Simulation summary

* CaBi2ZrO6 (P-6m2): DFT-r2SCAN m_h* (harmonic average over directions) 1.421 m₀
* thortveitite-type Y₂Si₂O₇, at a pressure of 3 GPa: DFT-HSE06 (remark: doubtful) m_h* (harmonic average over directions) 2.352 m₀
* tetragonal ZrSrO₃ (I4/mcm), at a pressure of 3 GPa: DFT (LDA) (remark: doubtful) m_h* (harmonic average over directions) 0.783 m₀
* PdZrHfS₆ (P1): rev-vdW-DF2 m_h* (harmonic average over directions) 0.706 m₀
* Zn₃Mg₄O₇ (R3̄m), under biaxial strain of -3% in the (0001) plane: DFT-PBEsol m_h* (harmonic average over directions) 1.149 m₀, energy relative to the unstrained structure 21.07 meV/atom, average in-plane stress (tensile positive) -12.14 GPa
* CdLi₂GeSe₂Te₂ (Fmm2): DFT (LDA) (remark: doubtful) m_h* (harmonic average over directions) 0.710 m₀
* CsSiN (P4/nmm): DFT-HSE06 (remark: doubtful) m_h* (harmonic average over directions) 2.427 m₀
* Sn₃S₄Se₂, sheet, both in-plane lattice constants changed by +3%: GLLB-SC m_h* (harmonic average over directions) 0.491 m₀
* SiCl₃ (R3̄), ε_biax = -2.4% in the (0001) plane, all other strains zero: r2SCAN+D3(BJ) (remark: doubtful) m_h* (harmonic average over directions) 2.355 m₀
* LuCaNaH₆ (P6̄), under biaxial strain of -0.8% in the (112̄0) plane: DFT-PBEsol (remark: doubtful) m_h* (harmonic average over directions) 1.529 m₀
* orthorhombic AgCNS, -1% strain applied along the [001] axis: DFT-r2SCAN m_h* (harmonic average over directions) 0.905 m₀, energy relative to the unstrained structure 0.105 meV/atom, tension-positive uniaxial stress -0.103 GPa
* C₁₀H₅ClO₃ (P1̄), at a pressure of 6 GPa: optB88-vdW (remark: doubtful) m_h* (harmonic average over directions) 6.775 m₀
* C8H12 (C2/c): rVV10 (remark: doubtful) m_h* (harmonic average over directions) 4.826 m₀
* PbGeSi4N8 (I-4), +4.5% shear strain between [100] and [001]: DFT-HSE06 (remark: doubtful) m_h* (harmonic average over directions) 1.349 m₀
* CdZnTe2 (Pna21), -1.2% uniaxial strain along [001]: DFT-r2SCAN m_h* (harmonic average over directions) 0.241 m₀, energy relative to the unstrained structure 1.125 meV/atom, tension-positive uniaxial stress -0.855 GPa
* beta-V₂O₅ (P2₁/m), under biaxial strain of +2% in the (001) plane: r2SCAN+D3(BJ) m_h* (harmonic average over directions) 2.150 m₀, energy relative to the unstrained structure 7.116 meV/atom, average in-plane stress (tensile positive) 5.146 GPa
* CS₂ (Cmce), at a pressure of 0.5 GPa: r2SCAN+D3(BJ) (remark: doubtful) m_h* (harmonic average over directions) 1.088 m₀
* Mg₃BeS₂Se₂ (R3m), under biaxial strain of -0.75% in the (101̄0) plane: TASK m_h* (harmonic average over directions) 0.744 m₀
* Al₂Sr₂O₅ (Immm): DFT (LDA) m_h* (harmonic average over directions) 1.620 m₀
* Hf₄Y₃LaO₁₄ (R3̄m), under biaxial strain of -1.5% in the (0001) plane: DFT-r2SCAN (remark: doubtful) m_h* (harmonic average over directions) 0.778 m₀
* CdBaH₄F₈ (F222): EV93 (remark: doubtful) m_h* (harmonic average over directions) 5.522 m₀
* SnBr₂I₂ (C2/c), at a pressure of 1 GPa: DFT (LDA) (remark: doubtful) m_h* (harmonic average over directions) 1.617 m₀
* GaInS₂ (P3m1), using the InGaSe₂ cell parameters: DFT (LDA) m_h* (harmonic average over directions) 0.383 m₀
* HfYNO₂ (I2₁2₁2₁), at a pressure of 10 GPa: DFT-PBEsol m_h* (harmonic average over directions) 0.994 m₀